Crystal  Symmetry  Case  Functional  Defect formation energy at the valence band maximum (q = +1) [eV]  Defect formation energy at the valence band maximum (q = 0) [eV]  Defect formation energy at the valence band maximum (q = -1) [eV]
Li6NBr3  Ibca  S on N's site, site 8a at 0 0 0, in the growth that favours it most  r2SCAN with HSE06 band edges  -1.72  1.69  5.61